DFT (r2SCAN) run on TiAgAl2 (space group P4mm, tetragonal), V_Al^0 (next to 4 Ag and 8 Al), 32 atoms per supercell finished: density of electronic states g(E) within roughly 0.4 eV on either side of the Fermi level = 0.524 states/eV per atom
SevenNet-0+D3(BJ) (machine-learned potential) run on Ti3NiPt3Bi4 (space group Cm, monoclinic) finished: speed of sound (shear waves, polycrystal) = 1.305 km s⁻¹, Θ_D (elastic) = 158.1 K
DFT (r2SCAN) run on Ca4Zr3TaN8 (space group R-3m, rhombohedral), P_N (next to 3 Ca and 3 Zr), 1 out of 16 finished: density of electronic states g(E) within roughly 0.4 eV on either side of the Fermi level = 0.140 states/eV per atom
DFT (r2SCAN) run on NaAg3TiTe4 (space group P-43m, cubic), Mg_Ag, 1 out of 12 finished: total spin moment per cell = 1 μ_B, highest spin magnetic moment among all atomic sites = 0.544 μ_B
DFT-LDA run on LaPtAlSi2 (space group I4mm), (100) surface, 13.0 Å film (remark: doubtful: it includes the strain energy of another functional's geometry) finished: surface energy γ = 1.25 J/m2
r2SCAN+SOC run on Rh4InSn6 (space group I-42m, tetragonal) finished: mean atomic volume = 21.0 Å³/atom
SevenNet-l3i5 (machine-learned potential) run on Zr4NbN5 (space group R-3m), neutral Zr vacancy (site 2 of 2), 30-atom cell, from the pure elements finished: formation enthalpy = 2.82 eV
rMS-RPBEl run on NaZr2AsTe2 (space group R-3m, rhombohedral) (remark: doubtful: it includes the strain energy of another functional's geometry) finished: E_form = -1.09 eV atom⁻¹
SOGGA run on Co3NiP4 (space group Pm, monoclinic), V_P^0 (next to 4 Co and 2 Ni), 32-atom supercell, elemental reference states (remark: doubtful: it includes the strain energy of another functional's geometry) finished: formation enthalpy = 1.36 eV
DFT (r2SCAN) run on YRu2Ga2B (space group P4/mmm, tetragonal), B_Ga^0, 24 atoms per supercell finished: average nearest-neighbor outward relaxation at the defect site = -0.127 Å, displacement d_max of the most displaced host atom = 0.152 Å
DFT (r2SCAN) run on Zr3TiIn3Se8 (space group R-3m, rhombohedral) finished: a-axis length = 7.491 Å, cell parameter along the c axis = 23.98 Å
hybrid DFT (HSE06) run on SrPd4Si (space group Pmma), neutral Sr interstitial, 24-atom cell, from the pure elements (remark: doubtful: it includes the strain energy of another functional's geometry) finished: formation enthalpy = 1.68 eV
PET-OMat-S+D3(BJ) (machine-learned potential) run on In3Al3PAs5 (space group Pm, monoclinic), Si_Al (next to 3 As and 1 P), 1 out of 6 finished: substitution energy = 1.44 eV
HISS run on TiS2I2 (space group P-1, triclinic) finished: calculated band gap = 2.09 eV
hybrid DFT (HSE06) run on BaCa2RuFe2O9 (space group P3m1, trigonal) finished: net spin moment = 0.80 Bohr magnetons per atom
hybrid DFT (HSE06) run on CsHgFCl2 (space group P2_1/m, monoclinic), (010) surface, 11.2 Å thick film finished: calculated minimum direct energy gap = 4.082 eV
MACE-MPA-0 (machine-learned potential) run on Ti2NiZn5 (space group I4/mmm, tetragonal) finished: C44 = 94.68 GPa, Poisson's ratio (Voigt–Reuss–Hill average) = 0.317, aggregate compressional wave velocity V_P = 4.915 km s⁻¹, speed of sound (shear waves, polycrystal) = 2.544 km s⁻¹, Θ_D (elastic) = 348.7 K
hybrid DFT (HSE06) run on MgIrZn (space group C2/m, monoclinic), Zn_Mg^0, 36-atom supercell, elemental reference states (remark: doubtful: it includes the strain energy of another functional's geometry) finished: formation enthalpy = 0.70 eV
HSE06+D3 run on AuHS (space group Aem2, orthorhombic) finished: calculated band gap = 3.02 eV
DFT (r2SCAN) run on La2Au4Ga3Sb (space group P-4m2, tetragonal), V_La^0, 30 atoms per supercell finished: density of electronic states g(E) within roughly 0.4 eV on either side of the Fermi level = 0.480 states/eV per atom
N12 run on TaTi3C4 (space group Pm-3m, cubic) finished: density of electronic states g(E) within roughly 0.4 eV on either side of the Fermi level = 0.264 states/eV per atom
DFT (r2SCAN) run on VHf2TaC4 (space group R-3m, rhombohedral), Zr_Hf, 1 out of 8 finished: density of electronic states g(E) within roughly 0.4 eV on either side of the Fermi level = 0.319 states/eV per atom
DFT-LDA run on Li3OsO4 (space group C2/m, monoclinic), (010) surface, 7.2 Å thick film (remark: not the ground state) finished: density of electronic states g(E) within roughly 0.2 eV on either side of the Fermi level = 0.283 states/eV per atom, spin polarisation in the vicinity of the Fermi level = -19.28 %, highest spin magnetic moment among all atomic sites = 1.497 μ_B
hybrid DFT (HSE06) run on B3N2As (space group I-4m2), neutral N interstitial, 30-atom cell, from the pure elements (remark: doubtful: it includes the strain energy of another functional's geometry) finished: formation enthalpy = 1.45 eV